TASK on r2SCAN geometries predicts that F-43m ZnTe with [Br_Te] = 1.1×10²¹ cm⁻³ (6.25% of Te sites) (ordered neutral dopants, r2SCAN+rVV10 lattice parameters of the pristine host, spin-orbit coupling neglected) (remark: not checked against measurements) has a L-valley energy relative to the conduction band minimum in the undoped host of 0.263 eV and a L-valley energy relative to the conduction band edge (doped minus undoped) of 0.193 eV.
ωB97M-V//r2SCAN+rVV10 gives the reaction O-H* + TiF4 → O-TiF3* + HF (first ligand exchange) on anatase TiO2(001) with a terminal hydroxyl coverage of 4.7 OH/nm² (A = 1.28 nm² per surface cell) (remark: not checked against measurements) an E_ads of the unreacted molecule (negative = bound) of -1.07 eV, a ΔE_rxn from the separated reactants to the separated products of -0.30 eV, a reaction energy at the most stable site found, from separated reactants to separated products of -0.33 eV, an energy change from separated reactants to products still adsorbed on the surface of -0.63 eV and an E_des of the gaseous product of 0.33 eV.